DFT results

According to r2SCAN+rVV10 with HSE06 band edges, F-43m GaSb(110) on R-3m NaTmS2(0001) (remark: 4f levels left out) has a valence offset (film less substrate) of -0.199 eV and a conduction offset (film less substrate) of -2.75 eV. According to r2SCAN+rVV10 with HSE06 band edges, a ZnF2(101)/BaNiO3(10-10) stack has a valence offset (film less substrate) of -2.22 eV and a conduction offset (film less substrate) of 0.737 eV. At the r2SCAN+rVV10 with HSE06 band edges level, a LiO(11-20)/GaP(110) stack shows a valence offset (film less substrate) of -1.37 eV and a conduction offset (film less substrate) of 0.779 eV. At the r2SCAN+rVV10 with HSE06 band edges level, a ScPtSb(110)/Si(110) stack, coincidence cell 2 shows a valence offset (film less substrate) of 0.450 eV and a conduction offset (film less substrate) of 0.111 eV. According to r2SCAN+rVV10 with HSE06 band edges, a MgO(100)/hexagonal CdSe(10-10) stack has a valence offset (film less substrate) of -1.28 eV and a conduction offset (film less substrate) of 3.95 eV. According to r2SCAN+rVV10 with HSE06 band edges, an InP(110)/WSe2(0001) stack has a valence offset (film less substrate) of -0.334 eV and a conduction offset (film less substrate) of -0.367 eV. At the r2SCAN+rVV10 with HSE06 band edges level, Fm-3m LiF(100) on I4/mmm Bi2O2Te(112) shows a valence offset (film less substrate) of -5.20 eV and a conduction offset (film less substrate) of 6.45 eV. At the r2SCAN+rVV10 with HSE06 band edges level, an YCuS2(100)/InP(110) stack shows a valence offset (film less substrate) of -0.851 eV and a conduction offset (film less substrate) of 0.418 eV. According to r2SCAN+rVV10 with HSE06 band edges, a hexagonal GaN(10-10)/ZnPtF6(01-12) stack has a valence offset (film less substrate) of 1.64 eV and a conduction offset (film less substrate) of 0.572 eV. According to r2SCAN+rVV10 with HSE06 band edges, P-3m1 SrMg2As2(0001) on Fm-3m BaO(100) has a valence offset (film less substrate) of 2.07 eV and a conduction offset (film less substrate) of 0.699 eV. According to r2SCAN+rVV10 with HSE06 band edges, a PrSF(001)/cubic GaN(100) stack (remark: 4f levels left out) has a valence offset (film less substrate) of 0.00776 eV and a conduction offset (film less substrate) of -0.919 eV. According to r2SCAN+rVV10 with HSE06 band edges, a TiO2(112) [I41/amd]/CaTiO3(010) stack has a valence offset (film less substrate) of -0.0280 eV and a conduction offset (film less substrate) of -0.362 eV.